Calculated properties

Nb$_{4}$NiPdS$_{8}$ in P$\bar{1}$, no. 2 | PET-OMat-S (machine-learned potential) | shear modulus (Hill average) 40.60 GPa | Young's modulus (Hill average) 106.4 GPa | highest zone-centre vibration of the computed cell 385.7 cm⁻¹ | energy of mixing from Nb2PdS4 and Nb2NiS4 in the C2/m structure 7.769 meV/atom | Poisson's ratio (Hill average) 0.310 | longitudinal speed of sound in a polycrystal 5.195 km/s